Formula & Symmetry & System & Functional & Remark & Result \\
\hline
SnGe3C2(11-20) surface & P3m1, trigonal & 3.6 Å thick & HSE06 hybrid DFT & - & calculated minimum direct band gap 0.682 eV \\
MgNi4Ga3(10-10) surface & R-3m, rhombohedral & 4.7 Å thick & r2SCAN meta-GGA & doubtful: the cells may differ in a second way, such as a distortion that only some of them made, so their differences needn't come from the stated change & vacuum work function 3.89 eV \\
TiTa2Ru4Al(1 1 0) surface & P4/mmm, tetragonal & 10.9 Å thick & HSE06 hybrid DFT & - & calculated bandgap 0.00 eV \\
Sc5SbSe4 & Immm & (100) surface, 11.0 Å film & MACE-MPA-0 (machine-learned potential) & - & surface energy 0.34 J/m2 \\